Within GFN1-xTB (tight binding), TaSi3C4 (space group P3m1) (-0.8% uniaxial strain along [11-20]) is found to have an average DOS within approximately ±0.4 eV of the Fermi level of 0.265 states/eV per atom.
Ge2Si5C5 (space group Cm) (external pressure of 4.5 GPa) was studied in DFT-PBE, where its average DOS within approximately ±0.4 eV of the Fermi level equals 0.136 states/eV per atom.
Within DFT-r2SCAN, HfZrCN (space group P3m1) is found to have an average DOS within approximately ±0.2 eV of the Fermi level of 0.287 states/eV per atom and an avg. Fermi velocity v_F of 5.532 10⁵ m/s.
CsKPtF6 (space group F-43m) (uniaxially strained by +1% along [111]) was studied in PET-MAD-S 1.6 (machine-learned potential), where its total energy per atom referenced to zero strain equals 0.115 meV per atom and its σ_uniaxial (tensile > 0) equals 0.202 GPa.
Within PBE+D3(BJ), ZrVS4 (space group P-6m2) is found to have an average DOS within approximately ±0.2 eV of the Fermi level of 0.331 states/eV per atom, a spin polarization near E_F of -52.33 % and a maximum spin magnetic moment on a single atom of 0.723 μ_B.
Within DFT (LDA), MgZnO2 (space group P4/mmm) (uniaxially strained by -1% along [100]) is found to have a total energy per atom referenced to zero strain of 0.799 meV per atom and a σ_uniaxial (tensile > 0) of -2.865 GPa.
Within DFT-r2SCAN, CuInSnO4 (space group Pmc2_1) (external pressure of 10 GPa) is found to have an average DOS within approximately ±0.4 eV of the Fermi level of 0.166 states/eV per atom.
Within vdW-DF2, NbW3S7Se (space group Pm) (remark: doubtful: it includes the strain energy of another functional's geometry) is found to have a formation enthalpy of -0.80 eV atom⁻¹.